DFT results

We ran DFT-r2SCAN on YPd2Al intermetallic in P6_3/mmc, no. 194 and found that its shortest Pd–Al distance is 2.61 angstrom and its shortest Y–Pd distance is 2.96 angstrom.
We ran r2SCAN+U on Bi2FeGaO6 (bismuth iron gallium oxide) in Cm, no. 8 and found that its slope of Eg versus pressure is -12.8 meV/GPa, its computed hydrostatic deformation potential of the gap (dE_g/dlnV) is 1.00 eV, its computed rate of change of the minimum vertical gap with the natural logarithm of volume is 1.00 eV, its d ln μ/d ln V of the magnetic moment μ is 0.07 and its bulk modulus B is 78.2 GPa.
When C8H20Cu3N2O14P4 in P-1, no. 2 is calculated with r2SCAN+rVV10, the formation energy per atom is -0.86 eV atom⁻¹.
When KGdSe2 (potassium gadolinium selenide) in R-3m, no. 166 is calculated with r2SCAN+rVV10, the density of states effective mass for electrons is 1.6 mₑ, the 300 K effective density of conduction-band states NC is 5.1e+19 per cm³, the spacing of the two lowest conduction bands in the spin channel of the CBM is 0.00 eV, the hole effective mass mp* is 0.80 mₑ, the hole DOS mass mdh is 1.5 mₑ and the Nv at 300 K is 4.6e+19 per cm³.
We ran DFT-HSE06 on F6NaSiTl in P312, no. 149 and found that its computed Eg is 6.70 eV.
We ran r2SCAN+rVV10 on BaHgSiS4 in Ama2 and found that its energy separation between the two highest valence bands is 0.00 eV.
We ran DFT-r2SCAN on Ti5Ga2As (titanium gallium arsenide) in Amm2, no. 38 and found that its CIELAB lightness L* is 77, its color coordinate a* is 1, its CIELAB b* is 6 and its chroma in the CIE L*a*b* colour space is 6.
When La2Am in R-3m is calculated with DFT-r2SCAN, the ωp is 2.92 eV, the square root of the mean-square Fermi velocity is 3.69 ×10⁵ m/s, the ρλ is 22.9 ×10⁻¹⁶ Ω m², the ħω_p,min is 2.90 eV, the max. plasma freq. is 2.96 eV and the best-axis ρλ is 22.5 ×10⁻¹⁶ Ω m².
When Y3Rh9Sn3As2 in P-62m is calculated with DFT-HSE06, the computed electronic band gap Eg with SOC included is 0.00 eV.
We ran DFT-r2SCAN on ScPt2Sn intermetallic in Pmmn, no. 59 and found that its Sn 5p PDOS per atom integrated over occupied states is 2.9 and its EF-referenced center of mass of the occupied Sn 5p partial DOS is -4.17 eV.
When KMnBr4 (potassium manganese bromide) in P-1, no. 2 is calculated with r2SCAN+U+rVV10, the density of states effective mass for electrons is 4.7 mₑ, the 300 K effective density of conduction-band states NC is 2.5e+20 per cm³, the spacing of the two lowest conduction bands in the spin channel of the CBM is 2.85 eV, the hole effective mass mp* is 3.5 mₑ, the hole DOS mass mdh is 5.2 mₑ and the Nv at 300 K is 2.9e+20 per cm³.
We ran DFT-r2SCAN on LuCoIr2B2 (lutetium cobalt iridium boride) in Cmmm, no. 65 and found that its reflectivity (450 nm) is 44 %, its reflectivity (550 nm) is 52 %, its reflectivity (633 nm) is 54 % and its reflectivity (650 nm) is 55 %.